DFT results

Formula, System, Theory, Remark, Smallest bond length d(Ru–Ru) [Å], Longest Ru–Ru bond length [Å], Distance from surface Ru to the bonded Hf atom of the adsorbate [Å]
clean (0001) surface of ruthenium, "surface Ru atom (bonded to 9 Ru, and to Hf of the adsorbate; 0.1 Å above the adsorbate-free surface's top heavy atom) beside intact adsorbed Hf(MeCp)2Me(OMe), coverage 0.63 per nm²", r2SCAN+rVV10, "partly dissociated, with a bond stretched by over 18%; at best metastable, as a reacted form is lower", 2.61, 2.74, 3.51